DFT results

r2SCAN ΔSCF on r2SCAN+rVV10 geometries predicts that a surface O atom (bonded to 3 Ti, and to Hf of the adsorbate; 0.5 Å below the adsorbate-free surface's top heavy atom) beside the adsorbed product of the step HfCl4 → HfCl3* + Cl* on clean anatase TiO2(101) (θ = 0.86 nm⁻²) (remark: its lab check passed, but had no case like this; the product may have lower forms) has an O 1s BE (vs. E_vac of the adsorbate-free surface, one-point calibration to experiment) of 536.04 eV, a binding energy offset of the oxygen 1s photoemission peak from the substrate's own peak of 0.46 eV, an initial-state O 1s chemical shift referenced to the substrate signal of 0.24 eV and an O 1s XPS shift due to final-state effects, measured from the substrate's own peak of 0.22 eV.
r2SCAN+rVV10 predicts that the reaction Mo(NtBu)2(NMe2)* + H2 → MoH(NtBu)2* + HNMe2 on AlN(0001), with NH2 on three in four of the top Al atoms and NH3 on the rest, carrying the product of N-H* + Mo(NtBu)2(NMe2)2 → N-Mo(NtBu)2(NMe2)* + HNMe2 (1.00 nm² cell) (remark: not checked against measurements; the polar slab has an unscreened field; the precursor's own reaction is doubtful; the reference surface relaxed to a lower form) has a TS energy relative to separated reactants of 1.60 eV, a ΔE_rxn (separated reactants → adsorbed products) of 0.31 eV, an energy of the separated products relative to the separated reactants of 0.77 eV and an energy required to desorb the gaseous product of 0.46 eV.
PBEsol on r2SCAN+rVV10 geometries predicts that Al-doped SrTiO3 perovskite with 1 Al on Ti sites and 1 interstitial hydrogen per 4 f.u. (minimum-energy configuration among those sampled, fully optimized, P1 symmetry, a ≤ b ≤ c in pseudocubic notation) (remark: this method missed its lab check) has an ε∞ along a of 5.28, an electronic dielectric constant ε∞ along b of 5.46 and an optical dielectric constant along the c axis of 5.21.
rev-vdW-DF2 gives BiI3-type VBr3 (remark: not checked against measurements; open d shells are described poorly without a U) a formation energy per atom (from solid V and Br₂ gas) of -1.1 eV atom⁻¹.
RPBE//rev-vdW-DF2 predicts that the elementary step CH3C(C)CH* + * → CH3C(C)C* + H* on Ir(111) has an activation barrier relative to the adsorbed reactant of 0.92 eV.
optB88-vdW//rev-vdW-DF2 gives the reaction Ti(CH3)* → Ti* + CH3* on Al-terminated Al3Ti(110) (remark: this method puts whole depositions too far uphill) an energy of reaction with all species adsorbed separately of 0.55 eV.
DFT-PBEsol predicts that W_2 on single-layer MoSe2 (prior to any reaction with the substrate) (remark: the same calculation in r2SCAN+rVV10 missed its lab check; rests on an intact structure that is metastable against reacting with the surface) has an energy of the heaped or upright form less the flat-lying form of 0.15 eV.
HSE06 on r2SCAN+rVV10 geometries predicts that zinc- and hafnium-codoped wurtzite AlN, with 8.33% and 8.33% of cation sites occupied, respectively (zero pressure, single Al40Zn4Hf4N48 SQS realization, uniform (no nucleation or domain walls) switching through the layered hexagonal structure) (remark: not checked against measurements) has a ferroelectric switching barrier of 183.7 meV per formula unit.
r2SCAN+rVV10 predicts that wurtzite GaN with Sc on 50% of the cation sites (stress-free, one quasi-random Ga24Sc24N48 cell) has a mean Born effective charge of Ga, ⊥ c of 2.77 e, a mean Z*zz of Ga (z ∥ c) of 2.86 e, a mean Born effective charge of Sc, ⊥ c of 3.06 e, a mean Z*zz of Sc (z ∥ c) of 3.33 e, a mean Born effective charge of N, ⊥ c of -2.91 e and a mean Z*zz of N (z ∥ c) of -3.09 e.
r2SCAN+rVV10 predicts that SiHCl3 adsorbed on α-cristobalite SiO2(101) with 4.9 Si-CH3 per nm² (coverage 0.61 per nm², intact) has an energy cost of deforming the surface to its adsorbed geometry of 0.02 eV, a ΔE_def of the adsorbate of 0.00 eV, an interaction energy (E_int) of the distorted fragments, adsorbate and surface of -0.34 eV, a nonlocal dispersion contribution to the adsorption energy of -0.23 eV, a change in zero-point energy upon adsorption of 0.01 eV and a highest harmonic wavenumber of the adsorbate of 2340 1/cm.
RPBE gives H2O(ads) on clean Rh(111) (intact molecule, surface coverage 1.01 nm^-2) a length of the shortest adsorbate-to-surface O-Rh bond of 2.43 Å.
RPBE on r2SCAN geometries gives Ag impurity in tungsten carbide (WC) in P-6m2 (element-rich limits at μi = μi(pure element) or where a vacancy formation energy reaches zero, other compounds neglected) (remark: the same calculation in r2SCAN missed its lab check) an equilibrium Ea for W-vacancy-assisted diffusion from the ground-state site, W-rich of 8.94 eV and an activation energy for W-vacancy-mediated diffusion at equilibrium under C-rich conditions, referenced to the most stable site of 8.54 eV.